DFT results

Compound	System	Functional	Remark	Result
rock salt Zn0.67Mg0.33O with Se on 2.08% of the anion sites	stress-free, one quasi-random Zn32Mg16O47Se cell	DFT-r2SCAN	not checked against measurements	lattice constant a 4.276 Å
perovskite-type BaTiO₃/BaZrO₃ superlattice with (110) interfaces	3 and 1 cation planes in turn, stress-free, space group Pmm2, pseudocubic axes a ≤ b	DFT-PBEsol	not checked against measurements	lattice constant a 4.000 Å; lattice constant b 4.000 Å; lattice constant c 4.131 Å; volume per formula unit 66.11 Å³; mean bond angle at the anions that join octahedra 174.3 degrees
perovskite-type LaLuO₃	(111) film at 0% biaxial strain, space group Pnma, pseudocubic axes a ≤ b ≤ c	r2SCAN+rVV10	not checked against measurements	lattice constant a 4.130 Å; lattice constant b 4.130 Å; lattice constant c 4.169 Å; volume per formula unit 71.10 Å³; mean bond angle at the anions that join octahedra 143.2 degrees; largest deviation of a cell angle from 90° 0.6 degrees
h-BN-like bulk Al₀.₆₇Sc₀.₃₃N (layers kept flat) with 2.08% cation-site Zn and 2.08% anion-site O substitution	stress-free, one quasi-random Al31Sc16ZnN47O cell	DFT-r2SCAN	not checked against measurements	lattice constant a 3.432 Å; lattice constant c 4.302 Å
Li-doped rocksalt Zn₀.₆₇Mg₀.₃₃O with 8.33% cation substitution and charge-compensating vacancies on 4.17% of the oxygen sites	stress-free, one quasi-random Zn28Mg16Li4O46 cell	r2SCAN+rVV10	not checked against measurements	lattice constant a 4.226 Å